DFT results

| formula | space group | system | method | remark | result | observed |
|---|---|---|---|---|---|---|
| Zn3SSeTe | P3m1, trigonal | - | LDA+SOC | - | density of states within about 0.2 eV of the Fermi level 0.248 states/eV per atom | - |
| wurtzite ZnS | P63mc | - | r²SCAN | - | formation energy -0.98 eV per atom | ZnS (zincblende, F-43m): formation enthalpy = -206 kJ/mol (298.15 K) |
| Pb3C2Ge | P3m1, trigonal | pressurized to 6 GPa | r²SCAN | - | volume 20.8 Å³ per atom | - |
| Co2HfSi2 | I4/mmm | at 4 GPa | LDA (VWN) | - | density of states within about 0.2 eV of the Fermi level 0.516 states/eV per atom | - |
| Ti-Au-Cu compound Ti2AuCu | P4mm, tetragonal | - | GGA-PBEsol | - | density of states within about 0.2 eV of the Fermi level 0.554 states/eV per atom; mean Fermi velocity 3.904 10⁵ m/s | - |
| Al4TeSeS2 | P3m1, trigonal | - | r2SCAN+rVV10 | doubtful: it includes the strain energy of another functional's geometry | formation energy -0.78 eV per atom | - |
| Sr2TiSnO6 (strontium titanium tin oxide) | Fm-3m, cubic | +2% equibiaxial strain in (001) | PBE0 | - | computed smallest direct gap 5.365 eV | - |
| Ta | Im-3m, cubic | - | LDA | - | bulk modulus 217 GPa | bulk modulus = 200 GPa (300 K) |
| Sn2GeSiO8 | Cmm2 | - | AM05 | - | volume 10.6 Å³ per atom | - |
| CeBaNaSbO6 | F-43m, cubic | uniaxially strained by -0.5% along [111] | GGA-PBEsol | doubtful: the cells may differ in a second way, such as a distortion that only some of them made, so their differences needn't come from the stated change | mean distance to the nearest neighbour 2.190 Å; shortest distance from Ce to its first shell of neighbours 2.196 Å; longest distance from Ce to its first shell of neighbours 2.205 Å | - |
| BiSbTe3 | C2/m, monoclinic | C2/m atomic arrangement with 56% mixed pairs | PBEsol+D3(BJ) | - | formation energy -0.16 eV per atom | - |
| Li2MnNbO4 (lithium manganese niobium oxide) | Imma, orthorhombic | +1.5% equibiaxial strain in (010) | GGA-PBE | - | net magnetic moment 0.59 μB per atom | - |